First-principles data

r2SCAN meta-GGA gives TiCoCuAl (space group Pmm2) a lattice constant a of 2.655 Å, a lattice constant b of 3.859 Å, a lattice constant c of 5.060 Å, a density of 6.321 g/cm³, a mean distance to the nearest neighbour of 2.406 Å and a shortest distance between two atoms of 2.352 Å.

DFT (PBE) predicts that CoCl2 (space group I-42d) has a lattice constant a of 5.794 Å and a lattice constant c of 9.937 Å.

DFT (PBE) predicts that a (101)-cut slab of GaMn (~9 Å slab cut parallel to the {111} planes of the cubic parent structure) has a lattice constant a of 2.716 Å, a lattice constant b of 4.554 Å, a mean distance to the nearest neighbour of 2.635 Å and a height between the outermost atoms of 6.963 Å.

DFT (PBEsol) predicts that TiCdO3 (space group Imma) has a lattice constant a of 5.487 Å, a lattice constant b of 7.566 Å and a lattice constant c of 5.309 Å.

r2SCAN meta-GGA predicts that ordered Sc0.8In0.2N (space group I4/mmm) has a lattice constant a of 3.200 Å, a lattice constant c of 22.74 Å, a density of 5.199 g/cm³, a mean distance to the nearest neighbour of 2.235 Å and a shortest distance between two atoms of 2.211 Å.

DFT (PBE) gives Sb at the Te position in ordered GeS0.5Te0.5 (space group Pm) (dopant: Sb, 25%) a lattice constant a of 4.306 Å, a lattice constant b of 3.973 Å, a lattice constant c of 5.891 Å, a mean distance from the doped site to its 6 nearest neighbours of 2.914 Å and a change in volume per atom of -3.548 %.

r2SCAN meta-GGA gives Pb substituting for Sc (site 2 of 3) in YSc5N6 (space group Pmmm) (1 in 10) a lattice constant a of 3.259 Å, a lattice constant b of 4.628 Å, a lattice constant c of 9.780 Å, a mean distance from the doped site to its 6 nearest neighbours of 2.365 Å and a change in volume per atom of 2.256 %.

r2SCAN meta-GGA predicts that Pb substituting for Ca in rock-salt CaSe (space group Fm-3m) (1 in 16) has a lattice constant a of 5.963 Å, a mean distance from the doped site to its 6 nearest neighbours of 3.039 Å and a change in volume per atom of 0.994 %.

DFT (PBEsol) gives Ga5BAs6 (space group Pmm2) a lattice constant a of 3.902 Å, a lattice constant b of 11.78 Å and a lattice constant c of 5.547 Å.

DFT (PBE) gives Ga at the In position in L21 InAu2Lu (sublattice concentration 1/8) a lattice constant a of 6.914 Å, a mean distance from the doped site to its 8 nearest neighbours of 2.926 Å and a change in volume per atom of -0.747 %.

DFT (PBEsol) gives Ni2CoFe2 (space group I4/mmm) a lattice constant a of 2.466 Å, a lattice constant c of 17.54 Å, a density of 8.971 g/cm³, a mean distance to the nearest neighbour of 2.466 Å and a shortest distance between two atoms of 2.466 Å.

DFT (PBEsol) gives O at the N position (site 1 of 2) in beta-Si3N4 (space group P63/m) (sublattice concentration 1/16) (remark: doubtful) a lattice constant a of 7.620 Å and a lattice constant c of 2.941 Å.